## polar orthorhombic (Pca21) Hf0.5Zr0.5O2 with Sr on 3.12% of the cation sites and compensating vacancies on 1.56% of the O sites, clamped to the polar phase's (111) plane at -3% biaxial strain, in its own lowest orientation, one quasi-random Zr16Hf15SrO63 cell
r²SCAN+rVV10 results
Bader charge of Sr (average): 1.58 e
Bader charge of Hf (average): 2.72 e
Bader charge of Zr (average): 2.68 e
Bader charge of O (average): -1.35 e

## P42/nmc tetragonal Hf$_{0.5}$Zr$_{0.5}$O$_{2}$ containing 3.12% strontium and 3.12% tungsten on the metal sites, 0 GPa, Hf$_{15}$Zr$_{15}$SrWO$_{64}$ quasirandom supercell, single configuration
r²SCAN+rVV10 results
Bader charge of Sr (average): 1.59 e
Bader charge of Hf (average): 2.74 e
Bader charge of Zr (average): 2.70 e
Bader charge of W (average): 3.09 e
Bader charge of O (average): -1.35 e